Within optB88-vdW//rev-vdW-DF2, cubic CNb (remark: not checked against measurements) is found to have a harmonic-level free energy change on formation from the elements at 200 °C of -0.622 eV atom⁻¹, a harmonic-level free energy change on formation from the elements at 300 °C of -0.621 eV atom⁻¹ and a harmonic-level free energy change on formation from the elements at 400 °C of -0.620 eV atom⁻¹. O8Ta3 (Pmma) was studied in r²SCAN+rVV10//rev-vdW-DF2 (remark: not checked against measurements; open d shells are described poorly without a U), where its Gibbs formation energy at 200 °C under 1 bar O2, from solid Ta, harmonic phonons equals -2.570 eV atom⁻¹, its Gibbs formation energy at 300 °C under 1 bar O2, from solid Ta, harmonic phonons equals -2.506 eV atom⁻¹ and its Gibbs formation energy at 400 °C under 1 bar O2, from solid Ta, harmonic phonons equals -2.444 eV atom⁻¹. Within optB88-vdW//rev-vdW-DF2, I4Zr (C2/c) (remark: not checked against measurements; has imaginary modes) is found to have a Gibbs formation energy at 200 °C under 1 bar I2, from solid Zr, harmonic phonons of -1.013 eV atom⁻¹, a Gibbs formation energy at 300 °C under 1 bar I2, from solid Zr, harmonic phonons of -0.952 eV atom⁻¹ and a Gibbs formation energy at 400 °C under 1 bar I2, from solid Zr, harmonic phonons of -0.893 eV atom⁻¹. Within rev-vdW-DF2, Th2S3-type O3Ti2 (remark: not checked against measurements) is found to have a Gibbs formation energy at 200 °C under 1 bar O2, from solid Ti, harmonic phonons of -2.783 eV atom⁻¹, a Gibbs formation energy at 300 °C under 1 bar O2, from solid Ti, harmonic phonons of -2.722 eV atom⁻¹ and a Gibbs formation energy at 400 °C under 1 bar O2, from solid Ti, harmonic phonons of -2.661 eV atom⁻¹. σ-AlTa2 (P42/mnm) was studied in r²SCAN+rVV10//rev-vdW-DF2 (remark: not checked against measurements), where its harmonic-level free energy change on formation from the elements at 200 °C equals -0.271 eV atom⁻¹, its harmonic-level free energy change on formation from the elements at 300 °C equals -0.266 eV atom⁻¹ and its harmonic-level free energy change on formation from the elements at 400 °C equals -0.261 eV atom⁻¹. Within rev-vdW-DF2, Cl5Ta (C2/m) (remark: not checked against measurements; has imaginary modes) is found to have a Gibbs formation energy at 200 °C under 1 bar Cl2, from solid Ta, harmonic phonons of -1.192 eV atom⁻¹, a Gibbs formation energy at 300 °C under 1 bar Cl2, from solid Ta, harmonic phonons of -1.129 eV atom⁻¹ and a Gibbs formation energy at 400 °C under 1 bar Cl2, from solid Ta, harmonic phonons of -1.067 eV atom⁻¹. Al13Rh4 (C2/m) was studied in RPBE//rev-vdW-DF2 (remark: not checked against measurements), where its harmonic-level free energy change on formation from the elements at 200 °C equals -0.590 eV atom⁻¹, its harmonic-level free energy change on formation from the elements at 300 °C equals -0.588 eV atom⁻¹ and its harmonic-level free energy change on formation from the elements at 400 °C equals -0.587 eV atom⁻¹. P3Pd7 (R-3) was studied in rev-vdW-DF2 (remark: not checked against measurements; counts from a falsely ferromagnetic state of an element), where its harmonic Gibbs free energy of formation at 200 °C from solid Pd and black phosphorus equals -0.480 eV atom⁻¹, its harmonic Gibbs free energy of formation at 300 °C from solid Pd and black phosphorus equals -0.484 eV atom⁻¹ and its harmonic Gibbs free energy of formation at 400 °C from solid Pd and black phosphorus equals -0.488 eV atom⁻¹. Cl8Nb3 (P-3m1) was studied in optB88-vdW//rev-vdW-DF2 (remark: not checked against measurements; open d shells are described poorly without a U), where its Gibbs formation energy at 200 °C under 1 bar Cl2, from solid Nb, harmonic phonons equals -1.244 eV atom⁻¹, its Gibbs formation energy at 300 °C under 1 bar Cl2, from solid Nb, harmonic phonons equals -1.181 eV atom⁻¹ and its Gibbs formation energy at 400 °C under 1 bar Cl2, from solid Nb, harmonic phonons equals -1.119 eV atom⁻¹. Within optB88-vdW//rev-vdW-DF2, Ta6Zn7 (R-3m) (remark: not checked against measurements) is found to have a harmonic-level free energy change on formation from the elements at 200 °C of -0.034 eV atom⁻¹, a harmonic-level free energy change on formation from the elements at 300 °C of -0.026 eV atom⁻¹ and a harmonic-level free energy change on formation from the elements at 400 °C of -0.019 eV atom⁻¹. Within RPBE//rev-vdW-DF2, C14 TiZn2 (P63/mmc) (remark: not checked against measurements) is found to have a harmonic-level free energy change on formation from the elements at 200 °C of -0.160 eV atom⁻¹, a harmonic-level free energy change on formation from the elements at 300 °C of -0.154 eV atom⁻¹ and a harmonic-level free energy change on formation from the elements at 400 °C of -0.148 eV atom⁻¹. L10 PtZn was studied in rev-vdW-DF2 (remark: not checked against measurements), where its harmonic-level free energy change on formation from the elements at 200 °C equals -0.542 eV atom⁻¹, its harmonic-level free energy change on formation from the elements at 300 °C equals -0.538 eV atom⁻¹ and its harmonic-level free energy change on formation from the elements at 400 °C equals -0.534 eV atom⁻¹.